First-principles data

Within one-shot HSE06 on r2SCAN+rVV10 orbitals and geometries, an isolated slab with 5 metal-atom layers built from bulk P21/c Hf0.5Zr0.5O2 in the (-111) orientation (alternate-plane Hf/Zr ordering, ε_biaxial = +1.5%, bare surfaces) (remark: not checked against measurements) is found to have a surface energy (mean of both faces, relative to the equally strained crystal) of 1.15 J/m2, an energy relative to the bulk monoclinic (P21/c) phase without strain of 342.2 meV per cation and an energy of the equally strained crystal that it was cut from relative to the bulk monoclinic (P21/c) phase without strain of 17.0 meV per cation.
a substrate-free brookite-type TiO2 film ((001) orientation, 6 cation layers) (indices based on a 9.2 × 5.4 × 5.1 Å unit cell, bare surfaces) was studied in one-shot HSE06 on r2SCAN+rVV10 orbitals and geometries (remark: not checked against measurements), where its surface energy (mean of both faces) equals 0.94 J/m2.
Within RPBE on rescaled PBEsol geometries, the (332) surface of TiN in Fm-3m, No. 225 (unreconstructed, vicinal to N-terminated (111), second most stable step-edge termination (PBEsol, mid-range chemical potentials), lowest-coordinated atom 2-fold N, excess of 0.33 N atoms per period relative to bulk plus terraces) (remark: not checked against measurements; a single point with large forces left, so relaxing it would change the energy; may include a rearrangement that the flat terrace's cell can't make) is found to have a surface energy (chemical potentials midway between the pure elements' limits) of 3.59 J/m2.
Within r2SCAN on r2SCAN+rVV10 geometries, an unsupported (100) nanosheet comprising 8 cationic layers of t-ZrO2 (P42/nmc) (1 O removed from each face of the 37 Å² slab cell with 2 Cl added for each one, indexed using cell edges of 3.6, 3.6 and 5.2 Å) (remark: not checked against measurements) is found to have a surface energy (mean of both faces, relative to the crystal and free HCl and H2O at 0 K) of 0.52 J/m2, an energy relative to the bulk monoclinic (P21/c) phase and free HCl and H2O at 0 K of 232.1 meV per cation, an energy of the crystal that it was cut from relative to the bulk monoclinic (P21/c) phase of 79.8 meV per cation and a magnitude of the difference between its faces' vacuum levels of 0.02 eV.
Within r2SCAN+rVV10, an isolated slab with 6 metal-atom layers built from bulk P21/c HfO2 in the (100) orientation (2 F in place of one O, substitution density 2 per 27 Å² on each surface) (remark: not checked against measurements) is found to have a surface energy (mean of both faces, relative to the crystal and free HF and H2O at 0 K) of -0.82 J/m2, an energy relative to the bulk monoclinic (P21/c) phase and free HF and H2O at 0 K of -231.5 meV per cation, an energy change from the bare film (per O replaced by 2 F, taking up HF and giving off H2O, negative if favorable) of -2.564 eV, a magnitude of the difference between its faces' vacuum levels of 0.00 eV and a change in ionisation energy from the bare film (from the bulk band edge, mean of both faces) of -0.39 eV.
a freestanding Al2O3 thin film with (-201) surfaces and 6 cation layers derived from the bulk θ structure (C2/m) (indices based on a 11.8 × 2.9 × 5.6 Å unit cell, bare surfaces) was studied in PBEsol on r2SCAN+rVV10 geometries (remark: not checked against measurements), where its surface energy (mean of both faces) equals 1.29 J/m2, its energy relative to the bulk α (corundum, R-3c) phase equals 370.4 meV per cation, its energy of the crystal that it was cut from relative to the bulk α (corundum, R-3c) phase equals 94.7 meV per cation and its magnitude of the difference between its faces' vacuum levels equals 0.00 eV.
Within optB88-vdW//rev-vdW-DF2, the (110) surface of MoSi2 in I4/mmm, No. 139 (axes: 3.2 × 3.2 × 7.9 Å) (remark: not checked against measurements) is found to have a surface energy of 2.25 J/m2.
a free-standing (101) film of 6 cation layers cut from rutile (P42/mnm) GeO2 (2×1 cell, with 5 H2O taken up on each face per 46 Å² cell) was studied in LDA on r2SCAN+rVV10 geometries (remark: the same calculation in r2SCAN+rVV10 missed its lab check), where its surface energy (mean of both faces, relative to the crystal and free H2O at 0 K) equals -1.31 J/m2 and its energy change from the bare film (per H2O taken up, negative if favorable) equals -1.884 eV.
The (110) surface of Ni2Si in Pnma, No. 62 (outer planes as cut: Ni/Ni/Si/Si at depths of 0.0/0.4/0.5/0.7 Å, axes: 5.0 × 3.7 × 7.0 Å) was studied in r2SCAN+rVV10//rev-vdW-DF2 (remark: not checked against measurements), where its surface energy equals 2.53 J/m2.
Within r2SCAN+rVV10//rev-vdW-DF2, the (103) surface of VAl3 in I4/mmm, No. 139 (outer planes as cut: Al/Al/V/Al at depths of 0.0/0.6/1.1/1.7 Å, axes: 3.8 × 3.8 × 8.3 Å) (remark: not checked against measurements) is found to have a surface energy (at mid-range chemical potentials) of 2.23 J/m2.
Within PBEsol on r2SCAN+rVV10 geometries, a free-standing (101) film of 6 cation layers cut from rutile (P42/mnm) SnO2 (with 1 × (3 O replaced by 2 N) on each face per 27 Å² cell) (remark: not checked against measurements) is found to have a surface energy (mean of both faces, relative to the crystal and free NH3 and H2O at 0 K) of 3.63 J/m2, an energy relative to the bulk rutile (P42/mnm) phase and free NH3 and H2O at 0 K of 1025.5 meV per cation, an energy change from the bare film (per 3 O replaced by 2 N, taking up NH3 and giving off H2O, negative if favorable) of 3.511 eV and a magnitude of the difference between its faces' vacuum levels of 0.00 eV.
a (0001) slab in vacuum with 2 cation layers cleaved from bulk wurtzite AlN (space group P6_3mc) (2×2 slab, F⁻ on the positive side and H⁺ on the negative side, each at a coverage of 3 per 33 Å²) was studied in r2SCAN+rVV10 (remark: not checked against measurements), where its surface energy (mean of both faces, relative to the crystal and free HF at 0 K) equals -0.03 J/m2 and its energy relative to the bulk wurtzite (P63mc) phase and free HF at 0 K equals -15.8 meV per cation.
Within optB88-vdW//rev-vdW-DF2, the (110) surface of CuAl in C2/m, No. 12 (outer planes as cut: Al/Cu/Cu/Cu at depths of 0.0/0.2/0.6/1.0 Å, axes: 12.1 × 4.1 × 6.9 Å) (remark: not checked against measurements) is found to have a surface energy (at mid-range chemical potentials) of 1.50 J/m2.
The (101) surface of TiSi in Pnma, No. 62 (outer planes as cut: Si/Si/TiSi/Ti at depths of 0.0/0.8/1.2/2.2 Å, axes: 6.5 × 3.6 × 5.0 Å) was studied in RPBE//rev-vdW-DF2 (remark: not checked against measurements), where its surface energy (at mid-range chemical potentials) equals 1.91 J/m2.
Within rev-vdW-DF2, the (101) surface of Rh2Si in Pnma, No. 62 (outer planes as cut: Si/Rh/Rh/Si at depths of 0.0/0.4/1.2/1.5 Å, axes: 5.5 × 3.9 × 7.4 Å) (remark: not checked against measurements) is found to have a surface energy (at mid-range chemical potentials) of 2.37 J/m2, a surface energy (Si-poor limit) of 2.48 J/m2 and a surface energy (Si-rich limit) of 2.27 J/m2.
Within PBEsol on r2SCAN+rVV10 geometries, a free-standing (0001) film of 3 cation layers cut from wurtzite (P63mc) ZnO (2×2 cell, with 1 × (O²⁻ added on the positive face and O²⁻ taken off on the negative face) per 36 Å² cell) (remark: not checked against measurements) is found to have a surface energy (mean of both faces) of 1.44 J/m2, an energy relative to the bulk wurtzite (P63mc) phase of 541.8 meV per cation and a vacuum level at the polarization's positive face minus that at its negative face of -0.20 eV.